With optB88-vdW//rev-vdW-DF2, we obtain for an adlayer of atomic O on Al-terminated Ni2Al3(10-11) (1.21 nm² cell) (remark: not checked against measurements; the surface itself rearranges; may be far too high, as forms that rebuild the surface were set aside) an average formation energy per adsorbate at a coverage of 13.2 nm⁻², relative to gas-phase O2 of -4.63 eV and an average formation energy per adsorbate at a coverage of 15.7 nm⁻², relative to gas-phase O2 of -4.47 eV.
Calculations on an adlayer of atomic O on Al/Cu-terminated η2-CuAl(001) (axes b < c < a) (1.23 nm² cell) with optB88-vdW//rev-vdW-DF2 (remark: not checked against measurements) yield an average formation energy per adsorbate at a coverage of 0.8 nm⁻², relative to gas-phase O2 of -3.90 eV.